At the PBE level, an isolated sheet of LuNbN$_{2}$Br$_{2}$ (using the ScNbN$_{2}$Br$_{2}$ cell parameters) (remark: doubtful) shows an ionization potential of 6.63 eV.

At the r2SCAN level, an isolated sheet of hafnium titanium sulfide (Hf$_{3}$TiS$_{8}$) (isotropic in-plane strain of +2%) shows an ionization potential of 6.74 eV.

At the PBEsol level, an isolated sheet of hafnium zirconium sulfide (HfZrS$_{4}$) (isotropic in-plane strain of +1.5%) shows an ionization potential of 6.48 eV.

At the LDA level, a sheet of BiSbTe3 shows an ionization potential of 4.54 eV.

According to LDA, a sheet of BiAsSe2Te (-1% biaxial strain in its plane) (remark: doubtful) has an ionization potential of 6.03 eV.

According to PBE0@PBE, a sheet of PbO has an ionization potential of 6.07 eV.

At the HSE06+D3(BJ) level, an isolated sheet of lead tin iodide (PbSnI$_{6}$) shows an ionization potential of 6.71 eV.

According to r2SCAN, an isolated sheet of MoSSe (isotropic in-plane strain of +3%) has an ionization potential of 5.68 eV.

At the HSE03 level, a sheet of HfO2 shows an ionization potential of 8.86 eV.

At the PBE level, an isolated sheet of titanium tin sulfide (TiSnS$_{4}$) (isotropic in-plane strain of +2.4%) shows an ionization potential of 6.60 eV.

According to HSE06, an isolated sheet of SnZnSSe (-2% in-plane uniaxial strain perpendicular to the shortest lattice vector) (remark: doubtful) has an ionization potential of 5.11 eV.

At the rev-vdW-DF2 level, an isolated sheet of GeSb$_{2}$Se$_{4}$ (+1% in-plane uniaxial strain perpendicular to the shortest lattice vector) (remark: doubtful) shows an ionization potential of 5.06 eV.

According to r2SCAN, a sheet of Mo2S2SeTe (remark: doubtful) has an ionization potential of 4.92 eV.

At the PBE level, an isolated sheet of vanadium chromium chloride (VCrCl$_{6}$) (+0.5% in-plane uniaxial strain perpendicular to the shortest lattice vector) shows an ionization potential of 6.05 eV.

According to HSE06@PBE, an isolated sheet of germanium monoselenide (uniaxially strained by +1.5% along a shortest lattice vector) has an ionization potential of 4.51 eV.

At the PBE level, an isolated sheet of indium gallium sulfide (InGaS$_{2}$) (isotropic in-plane strain of -1%) (remark: doubtful) shows an ionization potential of 6.27 eV.

According to PBEsol, an isolated sheet of ZrAsBr (+1.2% in-plane uniaxial strain perpendicular to the shortest lattice vector) (remark: doubtful) has an ionization potential of 5.19 eV.

According to HSE06, a sheet of V2MoO8 (remark: doubtful) has an ionization potential of 9.40 eV.

According to PBEsol, an isolated sheet of hafnium titanium sulfide (Hf$_{2}$TiS$_{6}$) (isotropic in-plane strain of +0.75%) has an ionization potential of 6.17 eV.

At the r2SCAN level, a sheet of GeS (-0.75% biaxial strain in its plane) shows an ionization potential of 5.27 eV.

According to PBE, an isolated sheet of SnGeS$_{2}$ (-0.75% in-plane uniaxial strain perpendicular to the shortest lattice vector) has an ionization potential of 4.79 eV.

At the PBE0@PBE level, an isolated sheet of Ge$_{2}$SeTe shows an ionization potential of 4.67 eV.

According to rev-vdW-DF2, a sheet of WMoS3Se (remark: doubtful) has an ionization potential of 6.03 eV.

At the rSCAN level, a sheet of GeSb2Te4 (+1% uniaxial strain in its plane, at right angles to a shortest lattice vector, other dimensions held) (remark: doubtful) shows an ionization potential of 4.75 eV.